DFT results

Q: What does rev-vdW-DF2 give for In2GaAlAs3P in Cm (remark: doubtful: it includes the strain energy of another functional's geometry)?
A: The In$_2$GaAlAs$_4$–In$_2$GaAlP$_4$ mixing energy (Cm endmembers as reference) is 6.536 meV/atom.